{"compound": "orthorhombic bismuth chromite", "method": "hybrid DFT (HSE06)", "net spin moment [Bohr magnetons per atom]": 0.00, "experiment": "BiCrO3 (C2/c): saturation moment per atom = 0.01 μB (in a saturating field, approximate weak net moment of antiferromagnet, below 120 K)"}